Compound & Symmetry & Functional & Shear modulus [GPa] & Young's modulus [GPa] \\
\hline
Fe$_{6}$Ga$_{6}$Sc & Immm, no. 71 & r2SCAN & 73 & 185 \\